Computed values

compound	symmetry	functional	result
SrTiTeO5	P21/m	r2SCAN	theoretical energy gap 2.9 eV
Li2Nb3O3	R-3m	r2SCAN	atomic volume 11 Å³ per atom